Calculations on Lu6Mo2Fe9Al (space group P-3m1) with DFT-r2SCAN yield a maximum local moment m_max of 2.58 μB, a μ0M of 0.00 T, a modulus of the electron spin polarization P(EF) of 0.00 % and a ferromagnetic stabilization energy relative to the lowest competing magnetic order of -107.2 meV per magnetic atom.
Calculations on Mo2Fe3Si (space group P4332) with DFT-r2SCAN yield a volume of 12.8 Å3/atom.
Calculations on Cr5O12 (space group R-3c) with DFT-HSE06 yield a calculated minimum direct band gap of 3.22 eV, a mass per unit volume of 2.94 g cm⁻³ and an energy relative to competing phases of 67 meV/atom.
With DFT-HSE06, we obtain for La3InO6 (space group P21/c) a calculated bandgap energy of 5.48 eV.
With DFT-r2SCAN, we obtain for GeS2 (space group I-42d) a calculated bandgap energy of 2.96 eV. When GeS2 (amorphous) is measured, the optical gap is 3.07 eV.
With DFT-r2SCAN, we obtain for TiMoMn2 (space group Fm-3m) a shear modulus of 121 GPa and a Young's modulus (Y) of 311 GPa.
Calculations on NiAlSi2P4 (space group I-42m) with DFT-r2SCAN yield a shear modulus of 34 GPa and a Young's modulus (Y) of 93 GPa.
Calculations on GaTa3N6 (space group I41/amd) with DFT-r2SCAN yield a formation energy from the elements of -0.98 eV per atom.
With DFT-r2SCAN, we obtain for NaNi4O8(001) (space group Cmcm) an E_surf of 0.32 J m⁻².
With r²SCAN+rVV10, we obtain for PdCu2Bi (space group C2/m) a formation energy from the elements of -0.11 eV per atom.
Calculations on Mn5Ge (space group Cmmm) with PBEsol+DMFT at 600 K with a fixed double counting, paramagnetic yield a paramagnetic DMFT band gap of 0.0 eV, a maximum root-mean-square z component of the instantaneous local moment in DMFT of 3.40 μB and a largest PM-state long-lived site magnetic moment along one axis calculated with DMFT of 3.14 μB.
With DFT-r2SCAN, we obtain for MnFe2(110) (space group Fd-3m) an E_surf of 2.02 J m⁻².
Calculations on the (21-30) surface of ZnGa2S4 (space group P-3m1) with DFT-r2SCAN yield an E_surf of 0.16 J m⁻².
With the RPA on a reaction (on r²SCAN's orbitals, with some energies from r²SCAN), we obtain for YPtGe (space group Imm2) (reaction: uptake_N2) (remark: from its rivals) a RPA energy released on N2 uptake of 2.31 eV per molecule.
With r²SCAN+U, we obtain for V3Si2O7 (space group C2/m) a formation energy from the elements of -2.44 eV per atom.
Calculations on Ba2Bi(110) (space group I4/mmm) with r²SCAN+rVV10 yield an E_surf of 0.57 J m⁻².